At the EAM (force field) level, CoPd2Ni2 (R3m) shows a shear modulus (Hill average) of 53.03 GPa, a Young's modulus (Hill average) of 143.0 GPa, an elastic constant C11 of 246.2 GPa, an elastic constant C12 of 121.4 GPa, an elastic constant C13 of 104.2 GPa and an elastic constant C33 of 260.9 GPa.
At the PET-OMAD-S (machine-learned potential) level, ordered In0.5Al0.25Ga0.25Sb (Pm, no. 6) (1 + 1 superlattice) shows a shear modulus (Hill average) of 23.54 GPa, a Young's modulus (Hill average) of 60.18 GPa, a Poisson's ratio (Hill average) of 0.278, a Vickers hardness (empirical estimate) of 3.555 GPa, a longitudinal speed of sound in a polycrystal of 3.790 km/s and a transverse speed of sound in a polycrystal of 2.101 km/s.
At the PET-MAD-S 1.6 (machine-learned potential) level, ordered Cd0.75Zn0.25S0.5Te0.25Se0.25 (Pm, no. 6) (1 + 1 superlattice) shows a shear modulus (Hill average) of 17.24 GPa, a Young's modulus (Hill average) of 46.64 GPa, a highest zone-centre vibration of the computed cell of 277.6 cm⁻¹, a Poisson's ratio (Hill average) of 0.352, a longitudinal speed of sound in a polycrystal of 3.818 km/s and a transverse speed of sound in a polycrystal of 1.822 km/s.
According to PET-OMAD-S (machine-learned potential), ordered Ta0.5Nb0.5SiC2 (P3m1, no. 156) (1 + 1 superlattice) has a shear modulus (Hill average) of 84.35 GPa, a Young's modulus (Hill average) of 221.3 GPa and a highest zone-centre vibration of the computed cell of 726.1 cm⁻¹.